First-principles data

| formula | space group | case | method | remark | result |
|---|---|---|---|---|---|
| hydroxylated α-Al2O3(0001), with 15.3 bridging OH per nm² | - | surface O atom (bonded to H and 2 Al, and to Hf of the adsorbate; donating 2 H bonds to O; 0.1 Å above the adsorbate-free surface's top heavy atom; one of 2 alike) beside the adsorbed product of the step O-H* + Hf(NEt2)4 → O-Hf(NEt2)3* + HNEt2, coverage 0.73 per nm² | r²SCAN+rVV10 | the product may have lower forms | bond distance R(O–H) 0.98 Å; shortest O–Al bond 1.84 Å; longest O-Al bond distance 2.07 Å; d(O–Hf_ads) 2.36 Å; shortest donated H···O hydrogen-bond length 1.99 Å |
| interstitial O at the 52.2° Σ75 asymmetric GB in bcc Mo with (3 -4 0)/(2 -11 10) planes | - | MLFF-screened site, rank 42 out of 142 counting from the most stable, areal solute concentration 0.67 atoms/nm² | r²SCAN + Landauer transport | this method missed its lab check on pure metals' clean boundaries | solute-induced increase in specific grain boundary resistance 0.042 fΩ m²; RA 0.986 fΩ m²; average electron reflection coefficient, incident from the (3 -4 0) grain 54.1 %; average electron reflection coefficient, incident from the (2 -11 10) grain 53.4 %; G/A (Landauer) 0.5448 ×10¹⁵ S/m² |
| the gas-phase reaction MoOBr → MoO + Br | - | - | a collision-limit estimate on r²SCAN-D4//PBE0-D3(BJ) with Lindemann falloff | not checked against measurements | log10 of an upper bound on the rate constant in s⁻¹ at 300 °C, in 100 Pa of N2 -26.7 |
| atomic F adsorbed on Rh(211) | - | - | RPBE//rev-vdW-DF2 | the same calculation in rev-vdW-DF2 missed its lab check | adsorption energy (negative values indicate binding) -3.85 eV; reaction energy of formation from gaseous HF and gaseous H2 -0.17 eV |
| ruthenium aluminide | Pm-3m, cubic | suspended (111)-oriented film, 0.78 nm in thickness,, conduction along [10-1] at 300 K, 9 layers of atoms, each face ending in aluminum | RPBE on rescaled r²SCAN geometries | not checked against measurements | width-normalized ballistic conductance at ΔE_F = -0.2 eV 7.13 G₀/nm; width-normalized ballistic conductance at ΔE_F = -0.1 eV 6.24 G₀/nm; width-normalized ballistic conductance at ΔE_F = +0.1 eV 5.21 G₀/nm; width-normalized ballistic conductance at ΔE_F = +0.2 eV 6.07 G₀/nm |
| reaction CH3C(CH3)CHC(CH3)CH3* → Hdmpd* + H* on Ru(10-15) | - | Hdmpd: 2,4-dimethyl-1,3-pentadiene | RPBE//rev-vdW-DF2 | - | E_TS − E_IS, with the adsorbed reactant as initial state 0.36 eV |
| gaseous As(SH) | - | name: (sulfanyl)arsenic | ωB97X-D3(BJ) | - | E_ZPE 0.241 eV |
| non-polar orthorhombic (Pbcn) Hf0.5Zr0.5O2 with Ce on 6.25% of the cation sites | - | clamped to the polar phase's (001) plane at -3% biaxial strain, in its own lowest orientation, one quasi-random Hf15Zr15Ce2O64 cell | HSE06 on r²SCAN+rVV10 geometries | not checked against measurements | top of the occupied states relative to that of the polar orthorhombic Pca2_1 film, anion-aligned -0.30 eV; CBO with respect to the polar Pca21 film, aligned at the anions -0.24 eV |
| amorphous InGaZnO4 | - | O atom (bonded to 2 In and 2 Zn; 3.29 Å from the defect) at an O vacancy (charge +2; the missing O was bonded to 1 Ga and 2 Zn; nearest metals Zn at 2.0 Å, Zn at 2.0 Å, Ga at 2.6 Å, Ga at 2.9 Å and In at 3.7 Å) | r2SCAN | not checked against measurements; a learned potential made the glass; includes a lasting rearrangement of the glass; without the cell's charged background, about 0.2 eV higher per unit of positive charge; with the core hole its sign may differ | O 1s BE shift (initial state only) vs. mean O BE of the defect-free film 0.02 eV; initial-state contribution to the O 1s binding energy shift, referenced to the same atom with no defect present 0.11 eV |
| wurtzite Zn0.67Mg0.33O with S on 2.08% of the anion sites | - | stress-free, one quasi-random Zn32Mg16O47S cell | r2SCAN | not checked against measurements | k_t^2 11.9 % |
| GaN(0001)-2×2, N adatom structure, H-covered | - | neutral Zn atom on Ga's site, lateral cell area of 1.05 nm² | r²SCAN+rVV10 | the polar slab has an unscreened field | Bader charge of the Zn atom (in the top atomic layer (a covered site)) 1.06 e; Bader charge of the Zn atom (in the third atomic layer) 1.11 e; Bader charge of the Zn atom (in the fifth atomic layer) 1.13 e |
| CoSi2(110) slab with one Ti atom substituted at the Si site 1.9 Å below its Co/Si-terminated surface | - | - | r²SCAN+rVV10 on rescaled rev-vdW-DF2 geometries | the same calculation in rev-vdW-DF2 missed its lab check on pure metals | formation energy of substitutional Ti on the Si site (referenced to the elemental solids) -0.27 eV; energy of segregation from the corresponding site 3.8 Å deep to this site (negative if favorable) -0.11 eV |
| amorphous oxide with a metal composition of In:Ga:Zn = 1:1:4 | - | H atom (neighbours Zn at 1.63 Å (which has 3 O), Ga at 1.85 Å (4 O); nearest O at 2.50 and 2.60 Å) at an O vacancy holding one H (charge -1; as H on metal; the missing O was bonded to 1 In, 1 Ga and 2 Zn; nearest metals Zn at 1.6 Å, In at 1.6 Å, Zn at 2.1 Å, Zn at 2.4 Å and Ga at 2.9 Å) | r2SCAN | such values missed their lab check, which had only other elements; a learned potential made the glass; it may ionize in a larger cell; metals trap two of the electrons, and in HSE06 such forms are almost never as stable as charge +1 | quadrupolar coupling C_Q(²H) 0.050 MHz; quadrupolar asymmetry parameter η_Q 0.65 |
| tetragonal P4mm PbTiO3(001) slab between two Rh-terminated RhAl(001) contacts held at the same potential | - | 16 cation planes thick, ending in TiO2 below and PbO above, CsCl-type RhAl strained to fit the film, abrupt single-domain model, polarized away from the top interface | r²SCAN+rVV10 | not checked against measurements | average out-of-plane polar displacement of cations relative to anions in the bulk 0.41 Å |
| β-Ga2O3 (C2/m) with Br on 5.56% of the O sites (3.2×10²¹ cm⁻³) | - | periodic array of neutral dopants, site beside 3 Ga (1 of them tetrahedral), at the undoped r2SCAN lattice, no spin-orbit coupling | TASK on r²SCAN geometries | not checked against measurements; forms that distort the whole host were lower; the mass is rough, as the band is strongly mixed | zone-folding-corrected Fermi velocity ratio v_F(doped)/v_F(undoped band) 0.88 |
| FCC Cu symmetric tilt grain boundary (Σ33, rotation axis [1-10], GB plane (225)) | - | - | r2SCAN | may depend on the cell's size | maximum interstitial hole radius (hole center to nearest nucleus) 1.92 Å |
| electron-impact cracking of GeO2 gas to GeO⁺ + O + 2e⁻ | - | - | PBE0-D3(BJ)//ωB97X-D3(BJ) | not checked against measurements | minimum energy thermochemically required for the reaction at 0 K 13.61 eV |
| gas-phase reaction TaEt2 → TaEt + Et | - | - | a collision-limit estimate on ωB97M(2)//PBE0-D3(BJ) | not checked against measurements | upper-bound log10 k(p→∞) at 200 °C, with k in s⁻¹ -15.3; upper-bound log10 k(p→∞) at 300 °C, with k in s⁻¹ -9.1; upper-bound log10 k(p→∞) at 400 °C, with k in s⁻¹ -4.8 |
| non-crystalline Ga2O3 | - | Ga atom (bonded to 4 O; 3.28 Å from the defect) at an O vacancy holding one H (charge -1; as H on metal; the missing O was bonded to 3 Ga; nearest metals Ga at 1.1 Å, Ga at 1.6 Å, Ga at 2.5 Å, Ga at 3.1 Å and Ga at 3.4 Å) | r2SCAN | not checked against measurements; a learned potential made the glass; metals trap two of the electrons, and in HSE06 such forms are almost never as stable as charge +1; without the cell's charged background, about 0.2 eV higher per unit of positive charge; with the core hole its sign may differ | Ga 1s BE shift (initial state only) vs. mean Ga BE of the defect-free film 0.03 eV; initial-state contribution to the Ga 1s binding energy shift, referenced to the same atom with no defect present 0.13 eV |
| 4H-silicon carbide | P6_3mc, hexagonal | point defect Re_C, 2a site, CN = 4 (Si), d_avg = 1.89 Å | DD-RSH-CAM | spin-orbit coupling matters here, and is left out; less sure for a partly filled d or f shell | E(+/0) - E_VBM 1.93 eV; E_CBM - E(+/0) 1.41 eV; E(0/-) - E_VBM 2.54 eV; E_CBM - E(0/-) 0.80 eV |
| F interstitial at the coincidence-site-lattice interface between RuAl(110) and Si-terminated 3C-SiC(111) | - | one solute per 1.64 nm² of interface, lattice-matched at 13:20 surface cells with a 16.1° twist, mismatch strain of 0.8% and -1.3% taken up by SiC | RPBE | not checked against measurements; an idealized interface, with no sites tried inside the SiC | minimum segregation energy over all sites, referenced to an interstitial site in bulk RuAl (negative = attractive) -2.86 eV |
| a 4-layer stack of H-MoTe2 in AbA BaB AbA BaB stacking | - | sites lettered from the bottom, anions in capitals | rev-vdW-DF2 with spin-orbit coupling | not checked against measurements | mean electrostatic potential at the atomic positions in layer 2 referenced to that in layer 1 (bottom layer counted first) 8.2 mV; mean electrostatic potential at the atomic positions in layer 3 referenced to that in layer 2 (bottom layer counted first) 0.0 mV; mean electrostatic potential at the atomic positions in layer 4 referenced to that in layer 3 (bottom layer counted first) -8.2 mV |
| a 3-atom W cluster on monolayer h-BN | - | lowest form found, unreacted with the surface | rev-vdW-DF2 | the same calculation in r2SCAN+rVV10 missed its lab check; a cluster changed between flat and heaped in this method | island binding energy per atom with respect to well-separated adatoms (> 0 if bound) 3.60 eV; detachment energy of one atom to an isolated adatom 5.56 eV; formation energy per metal atom (reference: bulk metal) 4.78 eV; cluster binding energy per atom with respect to atoms in vacuum (> 0 if bound) 3.95 eV |
| slab model of the monoclinic Hf0.5Zr0.5O2 (010) surface (P21/c, free-standing, 2 cation layers) | - | alternating Hf and Zr planes, bare surfaces | LDA on r²SCAN+rVV10 geometries | not checked against measurements; it may have no barrier to the lower form; only metastable | surface energy σ (mean of both faces) 2.34 J/m^2; E − E(bulk monoclinic P21/c) 1936.9 meV per cation; absolute vacuum-level difference between the two surfaces 0.27 eV |